When HfZr2N (Immm, no. 71) is calculated with r2SCAN, the ħω_p is 3.69 eV, the root-mean-square Fermi velocity is 4.58 ×10⁵ m/s, the ρ·λ is 17.2 ×10⁻¹⁶ Ω m², the smallest principal plasma frequency is 2.74 eV, the largest principal plasma frequency is 4.95 eV and the ρλ along the most favorable axis is 9.91 ×10⁻¹⁶ Ω m².
When Sc3Ni8Ag (R3m, no. 160) is calculated with r2SCAN, the ħω_p is 3.25 eV, the root-mean-square Fermi velocity is 2.73 ×10⁵ m/s, the ρ·λ is 13.3 ×10⁻¹⁶ Ω m², the smallest principal plasma frequency is 3.22 eV, the largest principal plasma frequency is 3.26 eV and the ρλ along the most favorable axis is 13.2 ×10⁻¹⁶ Ω m².
When Ta5P4 (I4/m, no. 87) is calculated with r2SCAN, the ħω_p is 2.43 eV, the root-mean-square Fermi velocity is 3.60 ×10⁵ m/s, the ρ·λ is 32.2 ×10⁻¹⁶ Ω m², the smallest principal plasma frequency is 2.00 eV, the largest principal plasma frequency is 3.12 eV and the ρλ along the most favorable axis is 20.7 ×10⁻¹⁶ Ω m².
We ran r2SCAN on Nb3W5 (Im-3m, no. 229) and found that its ħω_p is 7.47 eV, its root-mean-square Fermi velocity is 8.98 ×10⁵ m/s and its ρ·λ is 8.30 ×10⁻¹⁶ Ω m².